Simulation summary

* rutile TiO2 [P4_2/mnm], Ru substituting for Ti (RuTi), M_tot = 1 μ_B at q = -1, M_tot = 0 μ_B at q = -2: HSE06 (remark: depends on the cell's size; such values missed their lab check) lattice relaxation energy in charge state -1, starting from the relaxed structure of charge state -2 0.56 eV, dimensionless Huang–Rhys coupling constant S for the defect relaxing in charge state -1 from its charge -2 geometry 12, effective mode energy in charge state -1, one-dimensional -1/-2 configuration coordinate 34 meV, lattice relaxation energy in charge state -2, starting from the relaxed structure of charge state -1 0.52 eV, dimensionless Huang–Rhys coupling constant S for the defect relaxing in charge state -2 from its charge -1 geometry 11, effective mode energy in charge state -2, one-dimensional -1/-2 configuration coordinate 33 meV
* Ga2O3 in the amorphous phase, Ga atom (bonded to 4 O; 2.99 Å from the defect) at an O vacancy with one H 2.3 Å away (charge -1; as H on metal; the missing O was bonded to 3 Ga; the metals nearest to the vacant site are Ga at 1.0 Å, Ga at 1.7 Å, Ga at 3.0 Å, Ga at 3.5 Å and Ga at 3.6 Å): HSE06 on r2SCAN geometries (remark: such values missed their lab check; a learned potential made the glass; metals trap two of the electrons; includes a lasting rearrangement of the glass) ⁷¹Ga quadrupolar coupling constant C_Q 12.2 MHz
* α-cristobalite SiO2(101) slab bearing 4.9 single silanols (≡Si-OH) per square nanometer of surface, band of the bend of OH bonded to Si (mixed with the Si-O stretch of OH bonded to Si; motion of the slab's own bonds; 5 modes per cell) at the reacting site after the step O-HfCl3* + Me2NNH2 → O-HfCl2(NHNMe2)* + HCl (earlier: HfCl4 binds at O-H and loses Cl as HCl), computational cell 1.6 nm² in area: r2SCAN+rVV10 (remark: the product may have lower forms) band composition (share of the assigned motion) 49 %
* Zn2SnO4 (P4122), with 3.12% of O replaced by H (1.5 × 10^21 cm^-3), periodic array of neutral dopants, site beside 3 Zn and 1 Sn, at the undoped r2SCAN lattice, site symmetry 1, no SOC: r2SCAN (remark: not checked against measurements) electron Fermi energy (E_F − E_c) from the unperturbed host band structure at the same carrier concentration 1.380 eV, Fermi-level density of states N(E_F) for the same number of electrons in rigid host bands 2.2e+21 per eV per cm³